First-principles data

compound  symmetry  system  functional  result
YInAlN3  P3m1  -3% equibiaxial strain in (0001)  MACE-MPA-0 (machine-learned potential)  energy difference ΔE with respect to the unstrained lattice 25.83 meV/atom; average in-plane stress (tensile positive) -12.01 GPa
trigonal selenium  -  +0.8% equibiaxial strain in (0001)  PBEsol+D3  energy difference ΔE with respect to the unstrained lattice 0.524 meV/atom; average in-plane stress (tensile positive) 0.411 GPa
Zn5SSe3Te  Imm2  +1.6% biaxial strain in (001), no Poisson relaxation  RPBE  energy difference ΔE with respect to the unstrained lattice 4.121 meV/atom; average in-plane stress (tensile positive) 1.542 GPa
CdZn3O4  Amm2  +0.5% equibiaxial strain in (001)  DFT-PBE  energy difference ΔE with respect to the unstrained lattice 0.151 meV/atom; average in-plane stress (tensile positive) 0.399 GPa
Co6PtNi  P-6m2  uniaxial [0001] strain of +1.6%, laterally clamped  SevenNet-l3i5 (machine-learned potential)  energy difference ΔE with respect to the unstrained lattice 3.370 meV/atom; uniaxial stress σ (positive in tension) 5.753 GPa
dicobalt germanide  Pnma  +1% equibiaxial strain in (010)  PET-OMat-S (machine-learned potential)  energy difference ΔE with respect to the unstrained lattice 1.988 meV/atom; average in-plane stress (tensile positive) 2.723 GPa
Mo2Re2ZnAl  Cm  +2.4% equibiaxial strain in (100)  PET-OMAD-S (machine-learned potential)  energy difference ΔE with respect to the unstrained lattice 12.31 meV/atom; average in-plane stress (tensile positive) 5.640 GPa
Ta2Nb3C2N3  Amm2  +3.6% equibiaxial strain in (001)  MACE-MPA-0 (machine-learned potential)  energy difference ΔE with respect to the unstrained lattice 54.16 meV/atom; average in-plane stress (tensile positive) 20.28 GPa
Ba2ZrTiO6  P4mm  +3% equibiaxial strain in (110)  PET-OMAD-S (machine-learned potential)  energy difference ΔE with respect to the unstrained lattice 20.50 meV/atom; average in-plane stress (tensile positive) 7.279 GPa
BaSrTi2O6  Fm-3m  +1.2% biaxial strain in the (001) plane  rigid-ion Morse (force field)  energy difference ΔE with respect to the unstrained lattice 2.477 meV/atom; average in-plane stress (tensile positive) 2.607 GPa
Sn2Ge3Si3  Cm  uniaxial strain ε = +0.5% along [100]  PET-MAD-S 1.6 (machine-learned potential)  energy difference ΔE with respect to the unstrained lattice 0.192 meV/atom; uniaxial stress σ (positive in tension) 0.521 GPa
Sn7Si  P3m1  +1.5% biaxial strain in the (10-10) plane, other dimensions held  PET-OMAD-S (machine-learned potential)  energy difference ΔE with respect to the unstrained lattice 4.566 meV/atom; average in-plane stress (tensile positive) 1.427 GPa
RuNiAl2  P4/mmm  uniaxial strain ε = -1.5% along [100]  PET-OMat-S (machine-learned potential)  energy difference ΔE with respect to the unstrained lattice 1.824 meV/atom; uniaxial stress σ (positive in tension) -2.996 GPa
FePtNi2  Pmma  +3% equibiaxial strain in (100)  PET-OMat-S (machine-learned potential)  energy difference ΔE with respect to the unstrained lattice 24.90 meV/atom; average in-plane stress (tensile positive) 10.37 GPa
MgH4ZnO4  P2/m  +2.4% biaxial strain in (100), no Poisson relaxation  MACE-MPA-0+D3(BJ) (machine-learned potential)  energy difference ΔE with respect to the unstrained lattice 5.746 meV/atom; average in-plane stress (tensile positive) 4.494 GPa
Fe2Ni  I4/mmm  +0.8% equibiaxial strain in (001)  MACE-MPA-0 (machine-learned potential)  energy difference ΔE with respect to the unstrained lattice 0.914 meV/atom; average in-plane stress (tensile positive) 1.538 GPa